Simulation summary

(1̄11) surface of monoclinic ZrO₂, originally clean, then F-substituted (O replaced by 2 F, 3.0 per nm²), recoil ejection of Zr from the surface, kick along the outward normal to the Zr atom, which has 4 Zr-O and 3 Zr-F bonds to the surface and lies 1.76 Å below the highest atom, 1.33 nm² cell at 0 K, one trajectory after a recoil of 20.15 eV, the departing fragment being the kicked atoms with any ligands that hung on them, less any that have broken away / r2SCAN molecular dynamics / magnetic moment within the departing fragment's atomic spheres (at 8.31 fs): 0.00 μB / magnetic moment within the departing fragment's atomic spheres (at 17.41 fs): 0.00 μB / magnetic moment within the departing fragment's atomic spheres (at 25.9 fs): 0.00 μB / magnetic moment within the departing fragment's atomic spheres (at 37.77 fs): 0.00 μB / magnetic moment within the departing fragment's atomic spheres (at 54.16 fs): 0.00 μB / magnetic moment within the departing fragment's atomic spheres (at 77.91 fs): 0.00 μB
reconstructed clean monoclinic HfO₂(001) after O → 2 Cl replacement at a density of 2.8 per nm², recoil ejection of HfCl from the surface, 17.78 eV recoil along the outward surface normal applied to HfCl as a unit, bridging ligands included, 4 Hf-O, 1 Hf-Cl and 1 Cl-Hf surface bonds, Hf 3.39 Å beneath the topmost atom, 1.06 nm² supercell, T = 0 K, single MD trajectory, fragment taken as the kicked atoms with any ligands carried along, less any that detached / r2SCAN molecular dynamics (remark: may be off, as the trajectory didn't conserve energy well) / magnetic moment within the departing fragment's atomic spheres (at 14.46 fs): 0.00 μB / magnetic moment within the departing fragment's atomic spheres (at 27.07 fs): 0.00 μB / magnetic moment within the departing fragment's atomic spheres (at 44.39 fs): 0.00 μB / magnetic moment within the departing fragment's atomic spheres (at 65.39 fs): 0.00 μB / magnetic moment within the departing fragment's atomic spheres (at 86.39 fs): 0.00 μB / magnetic moment within the departing fragment's atomic spheres (at 112.9 fs): 0.00 μB
fluorinated anatase TiO2(101), with 5.2 terminal F and 5.2 bridging F per nm², recoil ejection of TiF from the surface, kick along the outward normal to the group TiF as a whole with ligands that it shared with its neighbours, which has 5 Ti-O and 1 F-Ti bonds to the surface and whose Ti lies 2.80 Å below the highest atom, 1.16 nm² cell at 0 K, one trajectory after a recoil of 24.8 eV, the departing fragment being the kicked atoms with any ligands that hung on them, less any that have broken away / r2SCAN molecular dynamics / magnetic moment within the departing fragment's atomic spheres (at 6.46 fs): 0.00 μB / magnetic moment within the departing fragment's atomic spheres (at 13.24 fs): 0.00 μB / magnetic moment within the departing fragment's atomic spheres (at 20.48 fs): 0.00 μB / magnetic moment within the departing fragment's atomic spheres (at 27.1 fs): 0.00 μB / magnetic moment within the departing fragment's atomic spheres (at 35.97 fs): 0.00 μB / magnetic moment within the departing fragment's atomic spheres (at 46.32 fs): 0.00 μB
(100)-oriented Si slab with a 2×1 reconstruction and every dimer atom singly terminated by H, recoil ejection of SiH from the surface, kick 50° from the outward normal at a random open azimuth to the group SiH as a whole, which has 3 Si-Si bonds to the surface and whose Si lies 1.39 Å below the highest atom, 1.18 nm² cell at 0 K, one trajectory after a recoil of 10.14 eV, the departing fragment being the kicked atoms with any ligands that hung on them, less any that have broken away / r2SCAN molecular dynamics / magnetic moment within the departing fragment's atomic spheres (at 10.08 fs): 0.00 μB / magnetic moment within the departing fragment's atomic spheres (at 21.02 fs): 0.00 μB / magnetic moment within the departing fragment's atomic spheres (at 36.19 fs): 0.03 μB / magnetic moment within the departing fragment's atomic spheres (at 56.91 fs): 0.12 μB / magnetic moment within the departing fragment's atomic spheres (at 80.11 fs): 0.17 μB / magnetic moment within the departing fragment's atomic spheres (at 105.1 fs): 0.22 μB